compound & symmetry & case & functional & remark & result \\
\hline
LaSb₃S₆ & P2₁/m & - & strained cells' levels (r2SCAN, without spin-orbit coupling) & - & electrons' deformation potential 3.0 eV \\
Na2ZnIn3 & Cm & (001) surface & DFT-r2SCAN & - & surface energy 0.4 J/m² \\
Sc5SiSe5 & Cm & spin-orbit: if heavy & DFT-r2SCAN & - & logarithmic mean energy of the phonons that couple in r2SCAN, with any correction for spin-orbit coupling 21.6 meV; product of λ and the phonons' mean square energy in r2SCAN, with any correction for spin-orbit coupling 113 meV²; depairing current density without defects 0.00 MA/cm² \\
CaMgS₂ & R3̄m & - & DFT-r2SCAN & - & bulk modulus 70 GPa \\
Sr₃B₂O₆ & R3̄c & temperature: 300 & Boltzmann equation in PET-MAD, on a structure that the potential relaxed and DFT didn't & - & mean lattice thermal conductivity at 300 K by the Boltzmann equation in a learned potential 1.24 W/(m K); lattice thermal conductivity in its best direction at 300 K by the Boltzmann equation in a learned potential 1.30 W/(m K); lattice thermal conductivity in its worst direction at 300 K by the Boltzmann equation in a learned potential 1.11 W/(m K); ratio of the best direction's lattice thermal conductivity to the worst's at 300 K by the Boltzmann equation in a learned potential 1.18; mean lattice thermal conductivity with one isotope of each element at 300 K by the Boltzmann equation in a learned potential 1.29 W/(m K); mean width of the phonons, as a share of their frequency, at 300 K by the Boltzmann equation in a learned potential 5.88 % \\
CuGa2AsS2 & I-4m2 & - & a fit to the RPA's screening (on r2SCAN's bands) & - & inverse range of the screening 1.25 Å⁻¹ \\
strontium diazide (Sr(N₃)₂) & Fddd & - & Boltzmann equation in r2SCAN & - & share of the lattice thermal conductivity that is tunnelling between modes at 300 K by the Boltzmann equation in r2SCAN 27.00 %; ratio of the best direction's lattice thermal conductivity to the worst's at 300 K by the Boltzmann equation in r2SCAN 1.46; lattice thermal conductivity in r2SCAN at 300 K in the worst direction 1.21 W/(m K); mean width of the phonons, as a share of their frequency, at 300 K by the Boltzmann equation in r2SCAN 7.70 %; mean lattice thermal conductivity at 300 K by the Boltzmann equation in r2SCAN 1.51 W/(m K) \\
Cu2ZnSiTe2S2 & C2 & - & DD-RSH-CAM with spin-orbit coupling & - & computed band gap 1.7 eV \\
Lu2HgO4 & C2/m & - & Boltzmann equation in the hybrid HSE06 & - & share of the lattice thermal conductivity that is tunnelling between modes at 300 K by the Boltzmann equation in HSE06 10.83 %; ratio of the best direction's lattice thermal conductivity to the worst's at 300 K by the Boltzmann equation in HSE06 1.44; lattice thermal conductivity in its worst direction at 300 K by the Boltzmann equation in HSE06 2.78 W/(m K); mean width of the phonons, as a share of their frequency, at 300 K by the Boltzmann equation in HSE06 3.13 %; mean lattice thermal conductivity at 300 K by the Boltzmann equation in HSE06 3.34 W/(m K); mean lattice thermal conductivity in HSE06 at 300 K in grains of 20 nm 1.74 W/(m K) \\
YPd₂Al & P6₃/mmc & - & DFT-r2SCAN & - & volume 19 Å³ per atom \\
Sr₂MgOsO₆ & I4/m & - & DFT-r2SCAN & - & least plasma energy over polarisations 1.91 eV; ratio of the second-greatest to the greatest of the three principal plasma energies 0.98; share of sunlight that a flat surface absorbs 78 %; transmittance of daylight through a film 10 nm thick 87 %; plasmonic quality −ε1/ε2 at 633 nm 0.00; reflectance at 633 nm 15 % \\
ordered Cd₀.₂Zn₀.₈Te & P3m1 & - & DFT-r2SCAN & - & lattice thermal conductivity in its best direction at 300 K by the Boltzmann equation in r2SCAN 7.32 W/(m K) \\
BaGe₇N₁₀ & Pc & - & DFT-r2SCAN & - & density 5.21 g/cm³; energy above competing phases 29 meV/atom; cohesive energy 4.57 eV/atom \\
CuSiAsTe & R3m & - & HSE06+D3 & - & density 5.46 g/cm³ \\
CdSnGeAsP (011̄) surface & P1 & - & DFT-r2SCAN & may be polar & surface energy 0.7 J/m² \\
Mn₂CoSn (103) surface & Imm2 & - & DFT-r2SCAN & - & surface energy 1.1 J/m² \\